Simulation summary

Compound & Space group & Case & Functional & Rough share of the projected density of states at the Fermi level (on Co) [%] & Rough share of the projected density of states at the Fermi level (on P) [%] \\
\hline
Co & P63/mmc & randomly placed P atoms on Co sites, 12.0 per 100 lattice sites, begun with parallel moments & DFT (PBEsol) & 99 & 1 \\